Simulation summary

PdNi3Si8 in Pm-3m, No. 221 by DFT-LDA → bulk modulus B0 157 GPa
KAlO2 in P-3m1 by GGA-PBEsol → formation energy -2.42 eV per atom; vs lab value: KAlO2 (Pbca): formation enthalpy -1141 kJ/mol (298 K)
Be2CdZn3Te6 in P3m1 by r2SCAN+D4 → calculated electronic band gap 1.83 eV
W2TaGe6 in C222, No. 21 by r²SCAN → mass per unit volume 11.81 g/cm³, average nearest-neighbor distance 2.633 angstrom, cell parameter a 4.898 angstrom, lattice constant b 8.422 angstrom, unit cell dimension c 6.711 angstrom, W-site bond length averaged over the 10 nearest neighbours 2.747 angstrom
beta-CsSiH3 by DFT-LDA (remark: without LO-TO splitting) → highest optical phonon frequency at Γ 1887 1/cm
ZrSSe in P3m1, No. 156, under biaxial strain of +3% in the (0001) plane, other dimensions fixed by rev-vdW-DF2 → calculated lowest direct bandgap 1.153 eV
AlLiS2 in P-3m1, No. 164 by DD-r2SCANH → calculated electronic band gap 4.28 eV
Ti2SiN in P63/mmc, No. 194 by r2SCAN-L → electronic density of states near the Fermi level (within about 0.2 eV) 0.376 states/eV per atom
Ge3S2Se in C2/c, No. 15 by GGA-PBEsol → cell volume per atom 19.8 Å^3/atom
Y4N2Br5Cl in Cm by r²SCAN → mass per unit volume 4.386 g/cm³, average nearest-neighbor distance 2.571 angstrom, cell parameter a 17.12 angstrom, lattice constant b 3.863 angstrom, unit cell dimension c 11.01 angstrom, lattice parameter β (conventional cell) 121.7 deg
SnTi3O8 in Immm, No. 71 by r²SCAN → cell volume per atom 10.8 Å^3/atom
Sr2PdAuN in P4/mmm by HSE → C44 23.16 GPa, isotropic Poisson ratio (VRH) 0.267, polycrystalline longitudinal elastic wave velocity vl 3.898 km s⁻¹, S-wave velocity of the polycrystalline material 2.199 km s⁻¹, Debye temperature ΘD from the average sound velocity 257.7 K